First-principles data

| crystal | case | theory | remark | nearest-neighbor distance from adsorbate Ir to surface Ir [Å] | nearest-neighbour C_ads–Ir_surf distance [Å] | nearest-neighbour H_ads–Ir_surf distance [Å] | longest Ir-C bond length in the adsorbate [Å] | longest C-O bond length in the adsorbate [Å] | r(Ir–H) within the adsorbate [Å] |
|---|---|---|---|---|---|---|---|---|---|
| IrH(CO)4 adsorbed on NH-precovered Ir(111) with 5.8 NH per nm² | lateral cell area: 1.03 nm² | rev-vdW-DF2 | the layer rearranges into a higher form than its reference, and a lower one may exist; an adsorbed state may be short-lived | 2.67 | 1.86 | 1.69 | 2.46 | 1.20 | 1.89 |